First-principles data

We ran r2SCAN on Ag5Al (P4/mmm) (at 3 GPa) and found that its relative change in volume ΔV/V_0 is -2.615 %.
When magnesium silicide (P-62m) is calculated with HSE12, the calculated band gap E_g is 0.00 eV. In experiments on Mg2Si (cubic, Fm-3m), the band gap is 0.77 eV.
We ran PBEsol on zirconium silicate (P63mc) and found that its heat of formation is -3.06 eV/atom. In experiments on ZrSiO4 (zircon, I41/amd), the formation enthalpy is -2033.4 kJ/mol (298 K).
When the cadmium aluminum bismuth oxide Cd2AlBiO6 (R3) is calculated with MACE-MPA-0 (machine-learned potential), the elastic stiffness coefficient c44 is 24.55 GPa, the Hill-averaged Poisson ratio is 0.353, the v_L (polycrystal) is 5.034 km/s, the isotropic aggregate V_S is 2.401 km/s and the Debye temperature (elastic) is 342.9 K.
When the copper molybdenum bromide Cu2MoBr6 (R-3) is calculated with r2SCAN (remark: doubtful: the run may have ended in a false, metastable or unconverged electronic or spin state), the net magnetic moment μ is 0.42 Bohr magnetons per atom.
We ran r²SCAN+SOC on the Y-Cu-Zn compound YCu4Zn2 (I4/mmm) and found that its D(E) averaged from about 0.2 eV below to about 0.2 eV above E_F is 0.452 states/eV per atom.
We ran HSE06 on lithium bismuthide (P63/mmc) and found that its calculated minimum direct band gap is 1.426 eV.
We ran HSE06 on Al2TaC3 (P-3m1) (+2% biaxial strain in the (10-10) plane) and found that its mean atomic volume is 10.5 Å³/atom.